DFT results

formula	symmetry	case	functional	out-of-plane strain normal to (0001) [%]
Nb₃TiN₄	P6̄m2	ε_biax = -3% in the (0001) plane	DFT (PBE)	1.035
In3GaO6	R3	+2% biaxial strain in the (0001) plane	DFT (PBE)	-1.767
NbBSi₂	R3m	ε_biax = +1.5% in the (0001) plane	DFT (PBEsol)	-1.038
SrHfCO	R3m	ε_biax = -0.8% in the (0001) plane	DFT (PBE)	0.363
Ag₂InSn	P3m1	ε_biax = +1% in the (0001) plane	DFT (PBEsol)	-0.862
CdZnO₂	P3m1	ε_biax = -2.25% in the (0001) plane	DFT (PBE)	1.839
Zn₂SSe	P3m1	ε_biax = +0.8% in the (0001) plane	DFT (r2SCAN)	-0.438
W₂Mo₂S₅Se₃	P3m1	ε_biax = +3.6% in the (0001) plane	r2SCAN+D3(BJ)	-1.473
δ-MoN	P63mc	+2% biaxial strain in the (0001) plane	DFT (PBE)	-1.167
SnGe	R3m	+2% biaxial strain in the (0001) plane	DFT (PBEsol)	-1.145
ScInGa2O6	R3	+0.8% biaxial strain in the (0001) plane	DFT (PBE)	-0.677
Mo4SSe7	P3m1	-0.8% biaxial strain in the (0001) plane	PBE+D3(BJ)	0.325
LaYAlGaO₆	R3	ε_biax = +3% in the (0001) plane	DFT (PBE)	-1.593
CuPt-ordered InGaSb₂	R3m	ε_biax = -0.75% in the (0001) plane	DFT (PBEsol)	0.415
NaLiNb₂O₆	R3	ε_biax = -3.6% in the (0001) plane	DFT (PBEsol)	2.545
MgZnO₂	P3m1	ε_biax = +3.6% in the (0001) plane	DFT (PBE)	-4.625